First-principles data

Within PBEsol, a neutral W vacancy in HfW2Fe9 (R-3m) (36-atom cell, from the pure elements) is found to have a defect formation energy of 3.62 eV.